| Compound | System | Method | Smallest bond length d(Ru–Ru) [angstrom] | Longest Ru–Ru bond [angstrom] | Substrate–adsorbate bond distance d(Ru–O) [angstrom] |
|---|---|---|---|---|---|
| Ru(0001)-(2×2) with 0.25 ML of O in hcp sites | surface Ru atom (bonded to 9 Ru, and to O of the adsorbate; 1.2 Å below the adsorbate-free surface's top heavy atom) beside intact adsorbed H2O, θ = 0.99 nm⁻² | r2SCAN+rVV10 | 2.57 | 2.72 | 2.24 |